We ran PET-OMAD-S (machine-learned potential) on the (010) surface of In2PSb (P21/m) (11.0 Å film) and found that its surface energy is 0.42 J/m².
We ran SevenNet-0 (machine-learned potential) on the (100) surface of ScAlO3 perovskite (Pnma) (5.2 Å film) and found that its surface energy is 1.36 J/m².
When the (100) surface of PbSn4Se5 (C2/m) (12.2 Å film) is calculated with MACE-MPA-0 (machine-learned potential) (remark: doubtful: the cells may differ in a second way, such as a distortion that only some of them made, so their differences needn't come from the stated change), the surface energy is 0.22 J/m².
When the (100) surface of AuIn8 (I4/mmm) (4.9 Å film) is calculated with DFT-PBEsol (remark: doubtful: the cells may differ in a second way, such as a distortion that only some of them made, so their differences needn't come from the stated change), the surface energy is 0.54 J/m².
We ran GAM on the RuRh2Co2Al5 (010) surface (Cm) (6.2 Å film) (remark: doubtful: it includes the strain energy of another functional's geometry) and found that its surface energy is 2.64 J/m².
We ran vdW-DF3-opt1 on the Ti8Nb (110) surface (I4/mmm) (18.4 Å film) (remark: doubtful: it includes the strain energy of another functional's geometry) and found that its surface energy is 1.87 J/m².
We ran PET-OMat-S (machine-learned potential) on the Hf6Si2P (10-10) surface (P-62m) (18.6 Å film) and found that its surface energy is 1.98 J/m².
When the BaCaF2 (10-10) surface (R-3m) (3.8 Å film) is calculated with r2SCAN+SOC, the surface energy is 0.50 J/m².
We ran PET-MAD-S 1.6 (machine-learned potential) on the Cd6S5Te (100) surface (C2) (6.3 Å film) and found that its surface energy is 0.48 J/m².
We ran DFT-PBEsol on the Sr2SbBr (101) surface (I4_1/amd) (11.6 Å film) and found that its surface energy is 0.40 J/m².
We ran DFT-PBEsol on the SnSi3C2Ge2 (11-20) surface (P3m1) (5.4 Å film) and found that its surface energy is 0.82 J/m².
We ran GAM on the (110) surface of Mg3HfNi4 (P4/mmm) (8.7 Å film) (remark: doubtful: it includes the strain energy of another functional's geometry) and found that its surface energy is 1.61 J/m².
When the orthorhombic ZnSnN2 (010) surface (Pna2_1) (10.1 Å film) is calculated with HSE12s (remark: doubtful: it includes the strain energy of another functional's geometry), the surface energy is 1.68 J/m².
When the Pd3Cu2In (010) surface (Cmmm) (18.5 Å film) is calculated with DFT-PBEsol, the surface energy is 1.41 J/m².
We ran HISS+SOC on the TiIrCuAl (110) surface (F-43m) (8.5 Å film) (remark: doubtful: it includes the strain energy of another functional's geometry) and found that its surface energy is 1.96 J/m².
When the FeIn2S4 (101) surface (I-42m) (4.9 Å film) is calculated with LDA+SOC (remark: doubtful: it includes the strain energy of another functional's geometry), the surface energy is 0.42 J/m².